When CaCuP (P63/mmc) is calculated with r2SCAN, the formation enthalpy is -1.00 eV atom⁻¹. When NbTe3 (Cmcm, No. 63) is calculated with optB86b-vdW, the formation enthalpy is -0.38 eV atom⁻¹. When Bi2Al4O9 (Pbam) is calculated with r2SCAN, the formation enthalpy is -2.66 eV atom⁻¹. We ran HSE06 on Ca5MnO6 (C2/m) and found that its formation enthalpy is -2.80 eV atom⁻¹. We ran r2SCAN+rVV10 on chalcopyrite cadmium silicon arsenide and found that its formation enthalpy is -0.19 eV atom⁻¹. As measured, it has a formation enthalpy of -0.193 eV/atom. When lithium calcium silicate (I-42m, No. 121) is calculated with r2SCAN, the formation enthalpy is -2.92 eV atom⁻¹. We ran revTPSS on CoBe (Pm-3m, No. 221) and found that its formation enthalpy is -0.29 eV atom⁻¹. When LiMn(CO3)2 (P-1) is calculated with r2SCAN, the formation enthalpy is -1.77 eV atom⁻¹.